Compound; Space group; Case; Theory; Result; expt.
tin tungsten oxide Sn4WO11; P-1; -; DFT-PBEsol; net magnetic moment 0.00 μB/atom; -
Be2PoTe; I-42d; temperature: 300, mass of: Po, mass: 127.6; Boltzmann equation in r2SCAN+rVV10, with Po's mass set to 127.6; "share of the lattice thermal conductivity that is tunnelling between modes at 300 K by the Boltzmann equation in r2SCAN, with one element's mass changed 1.44 %; share of the heat-carrying phonons' scattering that is by four-phonon collisions at 300 K by the Boltzmann equation in r2SCAN, with one element's mass changed 15.2 %; free path beyond which half of the heat is carried at 300 K by the Boltzmann equation in r2SCAN, with one element's mass changed 190.3 nm; lattice thermal conductivity along a at 300 K by the Boltzmann equation in r2SCAN, with one element's mass changed 74.40 W/(m K); lattice thermal conductivity along b at 300 K by the Boltzmann equation in r2SCAN, with one element's mass changed 74.40 W/(m K); lattice thermal conductivity along c at 300 K by the Boltzmann equation in r2SCAN, with one element's mass changed 65.45 W/(m K)"; -
Ti4ON3; Pm-3m; -; r2SCAN, for the best-conducting or the mean polarisation; energy of the lowest plasmon for the best-conducting or the mean polarisation 3.18 eV; -
palladium platinum selenide Pd3Pt5Se8; P2/m; -; DFT-HSE06; computed band gap 0.63 eV; -
AlGaAuAgTe4; I-4; temperature: 300; DFT-r2SCAN; lattice thermal conductivity along c at 300 K by the Boltzmann equation in r2SCAN 0.36 W/(m K); -
AlTa3N4; Pm-3m; -; DFT-r2SCAN; "ratio of the second-greatest to the greatest of the three principal plasma energies 1; share of sunlight that a flat surface absorbs 10 %; transmittance of daylight through a film 200 nm thick 0.00 %; plasmonic quality −ε1/ε2 at 555 nm 5.05; reflectance at 555 nm 92 %; contrast of the reflectance between polarisations at 555 nm 0 points"; -
Al2H3F3; R32; -; DFT-r2SCAN; "density 2.43 g/cm³; energy above competing phases 37 meV/atom; cohesive energy 4.04 eV/atom"; -
BaLi2SiTe4; I-42m; -; r2SCAN+rVV10; "density 4.59 g/cm³; energy above competing phases -16 meV/atom; cohesive energy 3.58 eV/atom"; -
CoBeB; Cmcm; -; DFT-PBEsol; formation energy -0.34 eV/atom; -
holmium osmium boride HoOsB2; Pnma; -; r2SCAN with the coupling to phonons; Sommerfeld coefficient γ in r2SCAN 5.22 mJ/(mol K²); -
NiZrB2O6; R-3; -; r2SCAN+U; volume 9.8 Å³/atom; -
Mg2RhPdIn2 intermetallic; P-4m2; (112) facet; DFT-r2SCAN; surface energy 1.08 J/m2; -
yttrium tantalum sulfide YTa3S6; P6_322; -; DFT-HSE06; net magnetic moment 0.00 μB/atom; -
Ti2VW intermetallic; F-43m; (210) facet; DFT-r2SCAN; surface energy 2.34 J/m2; -
orthorhombic TiNiSi; Pnma; -; DFT-r2SCAN; bulk modulus 187 GPa; -
Pd3Pb2S2; R-3m; -; DFT-r2SCAN; volume 20.8 Å³/atom; -
Y3CN; Fddd; -; DFT-r2SCAN; "largest atomic moment 0.04 μB; magnetisation 0.03 T; size of the spin polarisation at Fermi level 9 %"; -
cesium magnesium aluminum telluride CsMg6Al5Te14; P1; start: r²SCAN; G0W0 from r2SCAN; "least direct gap by G0W0 from r2SCAN 3.72 eV; excess of the least direct gap over the band gap by G0W0 from r2SCAN 0.03 eV"; -
barium gallium silicide BaGaSi5; Pnma; -; a learned potential, on a structure that the potential relaxed and DFT didn't; "volume by a learned potential, on a structure that it relaxed and DFT didn't 20.40 Å³ per atom; formation energy by a learned potential, on a structure that it relaxed and DFT didn't -0.195 eV per atom; energy above rivals by a learned potential, on a structure that it relaxed and DFT didn't 28 meV per atom"; -
thallium mercury sulfide Tl2HgS4; Pnma; -; r2SCAN+rVV10; "density 7.04 g/cm³; energy above competing phases 133 meV/atom; cohesive energy 2.67 eV/atom; states at Fermi level 0.06 per eV per atom"; -
zirconium aluminum carbide Zr4Al5C7; P6_3/mmc; -; r2SCAN+rVV10; "width of the clear window above the lowest plasmon 0.00 eV; width of the hyperbolic range of photon energy 0.86 eV; chroma C* 4; lightness L* 64; redness a* -2; yellowness b* -4"; -
SrCr2VO6; Cmc21; -; r2SCAN+U; "density 4.28 g/cm³; energy above competing phases 59 meV/atom"; -
HfZrAsTe; R3m; spin-orbit: if heavy; Ziman's formula (on r2SCAN's electron-phonon coupling, with PBEsol's spin-orbit correction); rise of the phonon-limited resistivity with temperature at 300 K in r2SCAN, with any correction for spin-orbit coupling 0.349 % per K; -
Ba2AuSn16; C2/m; -; DFT-r2SCAN; volume 36.7 Å³/atom; -
scandium titanium nitride ScTiN2; P4/nmm; -; r2SCAN+rVV10; "width of the clear window above the lowest plasmon 0.00 eV; width of the hyperbolic range of photon energy 0.38 eV; chroma C* 4; lightness L* 52; redness a* 3; yellowness b* -3"; -
samarium mercury tungsten oxide SmHgW2O8; P2_1/c; -; r2SCAN+rVV10; bulk modulus 37 GPa; -
calcium lead sulfide CaPb3S4; Pm-3m; -; DFT-r2SCAN; "shear modulus 33 GPa; Young's modulus 84 GPa"; -
Sb4Se5S; R3m; temperature: 600, bands: hse06, carriers: holes, doping: 19; phonons at Γ and the response to a field (r2SCAN+rVV10); "static permittivity, as AMSET was given it 149.9; polar phonon's effective energy 23 meV"; -
barium tantalum oxide BaTa2O6; P-31m; -; r2SCANh; computed band gap 5.76 eV; BaTa2O6 (orthorhombic): band gap 4.1 eV
zinc manganese iron nitride ZnMn4FeN6; C2/m; (20-1) facet; DFT-r2SCAN; surface energy 0.89 J/m2; -
Fe5Co4Al intermetallic; P4/m; -; DFT-r2SCAN; net magnetic moment 1.96 μB/atom; -
Cd6Si5Sb12; I-43m; -; DFT-r2SCAN; net magnetic moment 0.00 μB/atom; -